First-principles data

We ran PBE on a (11-20)-oriented surface of trigonal MgSiN2 (magnesium silicon nitride) [P3m1] (9.3 Å slab) and found that its surface energy is 0.79 J/m^2.